Simulation summary

With r2SCAN, we obtain for PbCuO2 in Imma a density ρ of 8.87 g/cm3 and a cohesive energy of the solid of 4.07 eV per atom.
Calculations on TiFe<sub>2</sub>P<sub>2</sub> in Pnma with r2SCAN yield a density ρ of 6.20 g/cm3, an energy above the lowest-energy combination of other phases of 115 meV per atom and a cohesive energy of the solid of 4.81 eV per atom.
With r2SCAN, we obtain for ordered Mg<sub>0.75</sub>Zn<sub>0.25</sub>S in Pmn2<sub>1</sub> an electronic dielectric permittivity ε<sub>el</sub> (r2SCAN meta-GGA) of 4.11.
Calculations on Ba<sub>2</sub>MnFeO<sub>6</sub> in Cc with r2SCAN+U yield a calculated VBM–CBM gap of 0.77 eV.
Calculations on LiBa<sub>4</sub>W<sub>2</sub>N<sub>7</sub> in P2/c with HSE06 yield a calculated smallest direct gap of 3.08 eV.
Calculations on YIr<sub>2</sub>P<sub>2</sub> in I4/mmm with PBE yield a density ρ of 11.22 g/cm3, a cohesive energy of the solid of 6.02 eV per atom and a DOS(E<sub>F</sub>) of 0.44 per eV per atom.
Calculations on ThCoAl<sub>2</sub>P in I4mm with r2SCAN yield a magnetic moment of 0.00 μB/atom.
With r2SCAN+rVV10, we obtain for ordered Ta<sub>1.5</sub>Nb<sub>0.5</sub>Se in P4mm a density ρ of 11.65 g/cm3, an energy above the lowest-energy combination of other phases of 1 meV per atom, a cohesive energy of the solid of 6.78 eV per atom and a DOS(E<sub>F</sub>) of 0.58 per eV per atom.
Calculations on LuCu<sub>2</sub>ScS<sub>4</sub> in Pc with r2SCAN yield a volume of 18.7 Å^3/atom.
With r2SCAN, we obtain for NpSeS in Cmcm a volume of 24.0 Å^3/atom.
With r2SCAN+U+rVV10, we obtain for Cs3Fe2Cl7F2 in Cm a largest atomic magnetic moment of 3.96 Bohr magnetons, a μ<sub>0M</sub> of 0.00 T and an energetic preference for ferromagnetism over the lowest-lying alternative ordering of -15 meV per magnetic atom.
Calculations on Na<sub>3</sub>Ta<sub>3</sub>O<sub>6</sub>(BO<sub>3</sub>)<sub>2</sub> in P-62m with r2SCAN yield a formation energy per atom of -2.78 eV per atom.